Computed values

At the DFT (r2SCAN) level, a Ga atom (neighbours O at 1.85, 1.88 and 1.90 Å; H at 1.53 Å; nearest metal Ga at 2.97 Å; 1.53 Å from the defect) at interstitial H (charge -1; as H on metal; nearest metals Ga at 1.5 Å, In at 3.0 Å, Ga at 3.2 Å, Ga at 3.4 Å and Ga at 3.5 Å) in low-density a-InGaZnO$_{4}$ model with ρ = 4.75 g·cm⁻³ (remark: not checked against measurements; a learned potential made the glass; usually not the lowest form at this charge; without the cell's charged background, about 0.2 eV higher per unit of positive charge; with the core hole its sign may differ) shows an initial-state gallium 1s core-electron binding energy minus its mean value in the film without defects of -0.28 eV and an initial-state Ga 1s core-level shift (CLS) from the same atom's binding energy in the pristine structure of -0.36 eV.